Calculated properties

- GaFe2 (P-3m1), (01-11) face: RPBE (remark: on (01−11), next to Fe) RPBE activation energy for H2* dissociation 0.04 eV, RPBE energy of the H2 dissociation transition state relative to the gas-phase molecule and clean surface -0.08 eV, dissociative chemisorption energy of H2 with fragments on neighbouring sites at the RPBE level -0.39 eV